Crystal  Symmetry  System  experiment  Theory  Remark  Formation energy [eV/atom]
K2PbSnCl6  P4/mmm  -  -  DFT-PBE  -  -1.43
Li2AuBi  Fm-3m, #225  -  -  RPBE  -  -0.43
SrMnSn2  I4/mmm, #139  -  -  DFT-PBE  not the ground state  -0.18
Fe6ZnSn  P2/m  -  -  DFT (LDA)  -  0.23
RuCoNi2Si8  P2/m, #10  -  -  DFT-PBEsol  doubtful: it includes the strain energy of another functional's geometry  -0.46
Sn4S2SeTe  Pm  -  -  optB86b-vdW  -  -0.48
BiSbSe2Te  P2/m, #10  -  -  PET-MAD-S 1.6+D3(BJ) (machine-learned potential)  -  -0.29
PbGeO3  Cm  -  -  DFT (LDA)  -  -1.57
ZrSi3O8  P3m1, #156  -  -  revTPSS  doubtful: it includes the strain energy of another functional's geometry  -2.85
Pb2SeTe  C2/m, #12  ordered C2/m structure  -  LAK  doubtful: it includes the strain energy of another functional's geometry  -0.51
α-GaAsO4  -  -  formation enthalpy = -240.6 kcal/mol (298 K)  SevenNet-0+D3(BJ) (machine-learned potential)  -  -1.54
BaCdF2Cl2  R-3m  -  -  PET-MAD-S 1.6 (machine-learned potential)  -  -2.37
AlBNAs  P-6m2, #187  -  -  PBE+D3(BJ)  -  -0.14
Mo2SeTe3  P21/m, #11  -  -  optB88-vdW  -  -0.30
LiInO2  P63/mmc, #194  -  -  TPSS  doubtful: it includes the strain energy of another functional's geometry  -1.68
Re2Pb  I4/mmm  -  -  PET-OMAD-S (machine-learned potential)  -  0.60